{"formula": "aminated m-HfO2(001) surface with bridging NH2 and bridging OH coverages of 3.8 and 3.8 nm⁻², respectively", "case": "surface Hf atom (bonded to 5 O, and to O of the adsorbate; 1.2 Å below the adsorbate-free surface's top heavy atom) beside reacted O3 (split into HO2 (with H from the slab, on Hf) and H2NO (with NH2 from the slab, with no bond to the surface)), surface concentration Γ = 0.95 nm⁻²", "xc": "HSE06 ΔSCF on r2SCAN+rVV10 geometries", "remark": "its lab check passed, but had no case like this; the surface is metastable, as it has a lower form; other products may be lower; less sure for a transition metal in a compound", "XPS chemical shift of Hf 4f7/2 from the substrate component [eV]": -0.12}